Calculated properties

## Ir [Fm-3m], brittle cleavage on a (100) plane containing an interstitial hydrogen layer, 13.54 H per nm² or 1 per primitive cell of the plane, neutral cell, cut between atomic planes 1.92 Å apart
r²SCAN+rVV10 on r²SCAN geometries results
remark: not checked against measurements
rigid ΔW_sep per H atom (doped minus pure crystal): -2.01 eV
critical stress σc for rigid cleavage, estimated at the r²SCAN peak-stress opening: 23.8 GPa
relative change in peak traction compared with the pure crystal, estimated at the r2SCAN peak opening: -53.3 %

## Ga2O3 [C2/m], brittle cleavage on a (100) plane containing an interstitial hydrogen layer, β-gallia-type structure, axes b < c < a, β = 104°, 5.64 H per nm² or 1 per primitive cell of the plane, neutral cell, cut between atomic planes 1.83 Å apart, with O outermost on both sides
r2SCAN results
remark: not checked against measurements
rigid ΔW_sep per H atom (doped minus pure crystal): -0.69 eV
peak tensile stress in unrelaxed cleavage: 9.02 GPa
peak traction change Δσ_max/σ_max,0 relative to the pure crystal: -43.8 %